Calculated properties

| Compound | Space group | System | Method | Remark | CBM depth below vacuum [eV] |
|---|---|---|---|---|---|
| Pb2FeTaO6 | I4/m | (100) surface, 11.2 Å film | r²SCAN+rVV10 | not the ground state | 4.36 |
| Sr2Ag2ZrS5 | C2/m | (010) surface, 5.8 Å film | HISS | - | 4.16 |
| CrAsTe | Pca2_1 | (100) slab, 12.6 Å film | LDA | - | 4.87 |
| CdAt2 | - | At_Cd^{×} in a sheet, 36-atom cell | HSE06 | - | 4.80 |
| ordered Sc0.5Al0.5N | P3m1 | (11-20) slab, 5.0 Å film | optB88-vdW | - | 2.40 |
| Hf3N4 | C2/m | (001) slab, 16.2 Å film | HSEsol | - | 3.92 |
| In2Al3P3Sb2 | R3m | (11-20) surface, 6.2 Å film | HISS | - | 4.65 |
| wolframite-type InVO4 | P2/c | (001) surface, 9.8 Å film | N12 | - | 5.08 |
| SnPbSr2O6 | P2_1/c | (010) slab, 8.8 Å film | PBEsol | - | 5.12 |
| KClF2 | R-3m | (11-20) slab, 6.5 Å film | HSEsol | - | 2.14 |
| Au2CaBaAs2 | P-3m1 | (11-20) slab, 4.5 Å film | r2SCAN | - | 2.86 |
| MnSe2O5 | C2/c | (001) surface, 7.6 Å film | r2SCAN | - | 2.92 |
| Ni2CaO5 | Pmmn | (100) slab, 3.6 Å film | r²SCAN+rVV10 | - | 4.75 |
| alpha-VAgO3 | C2/c | (001) slab, 5.3 Å film | HISS | - | 4.65 |
| Zn4HgSeTe4 | R3m | (11-20) slab, 6.4 Å film | HISS | - | 3.42 |
| BiInS2 | C2/m | (010) slab, 9.3 Å film | HSE06 | - | 4.62 |